Computed values

r2SCAN meta-GGA gives a (110)-oriented surface of Mg2SrY (space group P4/mmm) (8.4 Å thick) an E_vac − EF of 3.14 eV. DFT (PBEsol) gives a (11-20)-oriented surface of Co4IrNi2 (space group R3m) (3.8 Å thick) an E_vac − EF of 4.64 eV. DFT-LDA gives the (311) surface of ScRh3 (space group Pm-3m) (3.5 Å film) an E_vac − EF of 4.01 eV. HISS predicts that a (110)-oriented surface of Mo2V9 (space group C2/m) (4.0 Å thick) has an E_vac − EF of 3.88 eV. WC gives the (100) surface of PtAg3 (space group I4/mmm) (4.0 Å film) an E_vac − EF of 4.62 eV. HSE06 hybrid DFT predicts that a (11-20)-oriented surface of Co3NiRh2 (space group P3m1) (3.9 Å thick) has an E_vac − EF of 4.33 eV. PBEsol+SOC gives a (001)-oriented surface of FePt2 (space group I4/mmm) (11.3 Å thick) an E_vac − EF of 5.25 eV. r2SCAN meta-GGA predicts that a (11-20)-oriented surface of AgCaPdZn (space group R3m) (4.4 Å thick) (remark: doubtful) has an E_vac − EF of 3.96 eV. r2SCAN+SOC gives the (010) surface of Pd2Cu3Ga8 (space group Cmmm) (12.3 Å film) an E_vac − EF of 4.44 eV. TM predicts that a (100)-oriented surface of Al4Mo (space group I4/m) (16.4 Å thick) has an E_vac − EF of 4.60 eV. HSE06 hybrid DFT predicts that a (001)-oriented surface of Ca4NSn2 (space group I41/amd) (14.3 Å thick) has an E_vac − EF of 3.95 eV. r2SCAN+SOC predicts that an ultrathin sheet of Cl4OOsTl has an E_vac − EF of 6.70 eV. HSE06 hybrid DFT gives a film, in (100) orientation, of AuGaMg6 (film thickness ca. 7 Å, Miller indices {110} referred to the underlying tetragonal lattice) an E_vac − EF of 3.84 eV. OFR2 gives a (100)-oriented surface of CuH2Ti2 (space group I4/mmm) (6.2 Å thick) an E_vac − EF of 3.91 eV. DFT (PBEsol) predicts that a (101)-oriented surface of CrTi2 (space group I4/mmm) (8.7 Å thick) has an E_vac − EF of 3.50 eV. HLE17 predicts that a (10-11)-oriented surface of Cu2Hf (space group P6/mmm) (20.1 Å thick) has an E_vac − EF of 4.48 eV. TASK predicts that a (11-20)-oriented surface of BiSn2Zn (space group R3m) (6.5 Å thick) has an E_vac − EF of 4.09 eV. r2SCAN meta-GGA predicts that the (100) surface of YCuAs2 (space group I4/mmm) (9.6 Å film) has an E_vac − EF of 4.37 eV. DFT-LDA predicts that the (001) surface of Au6Ag5Cu (space group Immm) (6.1 Å film) has an E_vac − EF of 4.96 eV. DFT (PBEsol) gives a (0001)-oriented surface of AuBi8Ni3 (space group R-3) (11.2 Å thick) (remark: doubtful: the cells may differ in a second way, such as a distortion that only some of them made, so their differences needn't come from the stated change) an E_vac − EF of 4.08 eV. DFT (PBEsol) predicts that a film, in (110) orientation, of CoGaMnPt (~8 Å thick, outermost Co replaced by Ir) has an E_vac − EF of 4.96 eV. DFT (PBEsol) gives a (001)-oriented surface of Co4Ge6Mg (space group I-42m) (4.3 Å thick) an E_vac − EF of 4.96 eV. DFT (PBEsol) predicts that the (11-20) surface of Co2AgAl4 (space group R-3m) (4.2 Å film) has an E_vac − EF of 4.28 eV. BEEF-vdW predicts that a (110)-oriented surface of Al2FePd (space group P4/mmm) (4.1 Å thick) has an E_vac − EF of 4.61 eV. HSE03 gives a (010)-oriented surface of Al2MoTi (space group Imm2) (12.6 Å thick) an E_vac − EF of 4.27 eV. r2SCAN meta-GGA gives the (001) surface of CoPd2 (space group C2/m) (17.8 Å film) an E_vac − EF of 4.71 eV. HSE06 hybrid DFT predicts that the (001) surface of LaCoGe2 (space group Cmcm) (8.4 Å film) has an E_vac − EF of 4.02 eV. BEEF-vdW gives the (10-10) surface of Sr6ZnBi2 (space group P-62m) (22.9 Å film) an E_vac − EF of 2.76 eV. MVS gives a (100)-oriented surface of Nb2Si (space group I4/mcm) (9.2 Å thick) an E_vac − EF of 3.45 eV. r2SCAN meta-GGA predicts that a (100)-oriented surface of As2BaO8V (space group C2/m) (12.3 Å thick) has an E_vac − EF of 6.46 eV. DFT-LDA predicts that a (11-20)-oriented surface of GePtZr (space group P63mc) (8.6 Å thick) has an E_vac − EF of 4.75 eV. r2SCAN meta-GGA predicts that a (101)-oriented surface of AgAl3Mn2 (space group P4/mmm) (10.7 Å thick) has an E_vac − EF of 4.22 eV.